{"compound": "monoclinic NiCu", "space_group": "C2/m, #12", "system": "(001)-oriented surface, 3.8 Å film", "method": "PBEsol", "mean NN distance [Å]": 2.421, "slab thickness between the outermost nuclei [Å]": 2.215, "shortest nearest-neighbor distance [Å]": 2.398}
{"compound": "monoclinic CaMgNi3O8", "space_group": "Cm, #8", "method": "PBEsol", "remark": "doubtful", "orientationally averaged effective hole mass (harmonic average) [m0]": 6.560}